{"compound": "fourth transition state in the aqueous cleavage of the Ga-O bond of Ga(OH)2(H2O)-OGa(OH)2(H2O) (a cluster model of Ga2O3) by HO2⁻ (keeping its O-O bond)", "system": "3 further explicit waters, etchant at 1 mol/L, a path on which the metal first binds the new group; at this point: Ga-O breaks", "method": "ωB97M-V/SMD//B3LYP-D4", "Wiberg index of the scissile Ga–O bond to the leaving group": 0.12, "IAO-derived charge of the gallium center [e]": 1.33, "q_IAO(leaving O) [e]": -0.88}
{"compound": "BCl₃ on the TiN(111) surface passivated by 1 ML of oxygen in the next nitrogen lattice sites, a third of it O-H groups and the rest bare O", "system": "coverage 1.08 per nm², intact", "method": "r2SCAN+rVV10", "remark": "an idealized termination", "surface deformation energy [eV]": 0.85, "adsorbate deformation energy [eV]": 2.32, "adsorbate-surface interaction energy E_int at the adsorbed geometry [eV]": -4.50, "nonlocal dispersion contribution to the adsorption energy [eV]": -0.42, "change in zero-point energy upon adsorption [eV]": 0.03, "highest-frequency harmonic mode of the adsorbate [cm^-1]": 858}
{"compound": "the gas-phase reaction Ta3F15 → 3 TaF5", "method": "PBE0-D3(BJ)", "remark": "not checked against measurements", "dissociation enthalpy ΔH_diss at 298 K [kJ/mol]": 181.3, "entropy change on reaction at a temperature of 298 K and a pressure of 1 bar [J/(mol K)]": 343}
{"compound": "amorphous In-Ga-Zn oxide (In:Ga:Zn = 1:1:2)", "system": "O atom (bonded to 1 Ga and 2 Zn; 2.48 Å from the defect) at interstitial H (charge -1; as H on metal; nearest metals Ga at 1.7 Å, In at 1.9 Å, Zn at 2.7 Å, In at 3.1 Å and Zn at 3.2 Å)", "method": "LAK on r2SCAN geometries", "remark": "such values missed their lab check; a learned potential made the glass; usually not the lowest form at this charge", "¹⁷O NMR quadrupolar coupling parameter C_Q [MHz]": 4.60}
{"compound": "clean W(110) surface", "system": "reaction [C2H5S]* + HfCl4 → Cl* + [C2H5S]HfCl3* at a full inhibitor layer of diethyl sulfide (bound by Et2S → C2H5S* + C2H5*; 2.7 per nm²), 1.48 nm² cell", "method": "rev-vdW-DF2//r2SCAN+rVV10", "remark": "not checked against measurements; the separated products may be too high", "reaction energy including product desorption, relative to the separated reactants [eV]": 1.59}
{"compound": "gaseous W(N2)", "system": "name: (dinitrogen)tungsten", "method": "ωB97X-D3(BJ)", "remark": "a ground state's spin is unsure", "harmonic wave number ν̃ of vibration 1 of 4 in order of increasing energy [cm^-1]": 311, "harmonic wave number ν̃ of vibration 2 of 4 in order of increasing energy [cm^-1]": 313, "harmonic wave number ν̃ of vibration 3 of 4 in order of increasing energy [cm^-1]": 357, "harmonic wave number ν̃ of vibration 4 of 4 in order of increasing energy [cm^-1]": 2143}
{"compound": "clean Ru(0001) surface", "system": "reaction [C4H9S]* + HfCp(OMe)3 → OMe* + [C4H9S]Hf(C5H5)(OMe)2 (HfCp(OMe)3 = (cyclopentadienyl)trimethoxohafnium) at a full inhibitor layer of butanethiol (bound by BuSH → C4H9S* + ½ H2; 5.7 per nm²), less one molecule per cell,, 1.57 nm² cell, gas at 10 Pa", "method": "transition-state theory on optB88-vdW//r2SCAN+rVV10", "remark": "not checked against measurements; from a constrained structure, not a true saddle; the true top may be higher; with estimated vibrations", "lg(k/s⁻¹) for the reaction starting from the adsorbed state, 250 °C": -22.9}
{"compound": "an isolated pair of neutral F and Ni atoms", "system": "lowest electronic state found", "method": "scalar-relativistic r2SCAN", "HOMO energy at 0.4 Å [eV]": -6.15, "HOMO energy at 0.45 Å [eV]": -6.30, "HOMO energy at 0.5 Å [eV]": -6.43, "HOMO energy at 0.6 Å [eV]": -5.80, "HOMO energy at 0.7 Å [eV]": -5.46, "HOMO energy at 0.8 Å [eV]": -5.03}
{"compound": "CF2 adsorbed on hydroxylated monoclinic ZrO2(-111), with 4.5 bridging OH per nm²", "system": "coverage 0.75 per nm², intact", "method": "r2SCAN+rVV10", "remark": "at best metastable, as a reacted form is lower in r2SCAN+rVV10", "net atoms-in-molecules (Bader) charge on the adsorbate [e]": -0.12, "E_vac(after adsorption) − E_vac(before adsorption) [eV]": 0.29}
{"compound": "HBr-adsorbed MgO(100) (surface density 8.5 HBr nm⁻², no preadsorbed species)", "system": "1.41 nm² cell", "method": "r2SCAN+rVV10", "remark": "a rebuilt layer, which a real surface needn't reach", "average Bader atomic charge before the modification, for lifted surface Mg bonded to 4 of the added Br [e]": 1.74, "⟨q_Bader⟩ after modification, lifted surface Mg bonded to 4 added Br [e]": 1.70}
{"compound": "process e⁻ + GeH(GeH₃) → GeH⁻ + GeH₃ (DEA, gas phase)", "method": "CCSD(T)//ωB97X-D3(BJ)", "remark": "not checked against measurements", "Eth (thermochemical, 0 K) [eV]": 1.17}
{"compound": "reduced-density amorphous InGaZnO₄ (ρ = 5.53 g cm⁻³)", "system": "O atom (bonded to 3 In; 1.79 Å from the defect) at interstitial H (charge +1; as a hydroxyl; nearest metals Ga at 2.3 Å, In at 2.8 Å, In at 2.9 Å, In at 3.2 Å and In at 3.3 Å)", "method": "r²SCAN", "remark": "such values missed their lab check; a learned potential made the glass", "¹⁷O NMR quadrupolar coupling parameter C_Q [MHz]": -3.55, "asymmetry ηQ of the quadrupole coupling tensor": 0.89}
{"compound": "lone Ni ad-atom on Cu(100)", "method": "r2SCAN+rVV10", "nearest Cu neighbor distance in the transition-state geometry of the most favorable hop [Å]": 2.27, "zTS − z_top(clean) for the lowest-barrier hop [Å]": 1.78, "Bader charge at the saddle point for the most favorable hop [e]": 0.07, "adatom spin moment magnitude (Hirshfeld) at the lowest-barrier hopping saddle point [μ_B]": 1.09}
{"compound": "hydrogen interstitial (H_i) in a-In-Ga-Zn-O with In:Ga:Zn = 2:3:1", "system": "174-atom sample no. 5", "method": "r2SCAN + transition-state theory", "remark": "a learned potential made the glass; the activation energy is too high, to judge by measurements", "Arrhenius activation energy of the defect diffusivity (q = +1, 100–400 °C) [eV]": 1.59, "common logarithm of the pre-exponential diffusion constant D₀ in cm² s⁻¹, charge state +1, 100 to 400 °C": -0.9}
{"compound": "clean (010) surface of β-Ga₂O₃", "system": "Hf atom (in Cl3Hf; bonded to 3 Cl, and to 2 O of the surface) of the adsorbed product of the step HfCl4 → HfCl3* + Cl*, coverage 0.73 per nm²", "method": "r2SCAN ΔSCF on r2SCAN+rVV10 geometries", "remark": "its lab check passed, but had no case like this; the surface is metastable, as it has a lower form; its calibration, in a metal, may not carry over; the product may have lower forms; less sure for a transition metal in a compound", "Hf 4f7/2 XPS peak position on a binding-energy scale zeroed at the adsorbate-free surface's vacuum level and calibrated with one measured line [eV]": 22.99}
{"compound": "rhombohedral YOF", "space_group": "R-3m", "system": "P on F's site", "method": "r2SCAN with HSE06 band edges", "remark": "a charge may not be stable; the host's gap may be too narrow", "transition level ε(0/−) measured from the VBM [eV]": 3.95, "transition level ε(0/−) measured down from the CBM [eV]": 2.69, "transition level ε(−/2−) measured from the VBM [eV]": 4.17, "transition level ε(−/2−) measured down from the CBM [eV]": 2.47}